gas-phase DEA reaction IrF₄ + e⁻ → IrF₃ + F⁻ by PBE0-D3(BJ)//ωB97X-D3(BJ) (remark: not checked against measurements) => 0 K thermochemical threshold energy 0.64 eV
wurtzite-structure Al₀.₇₅Sc₀.₂₅N with 16.7% of its cation sites occupied by La, (0001) thin film, in-plane biaxial strain 0%, one Al₂₈Sc₁₂La₈N₄₈ quasirandom supercell, homogeneous ferroelectric switching along the path through the planar h-BN-like configuration by HSE06 on r2SCAN+rVV10 geometries => computed band gap Eg (at the transition state) 2.56 eV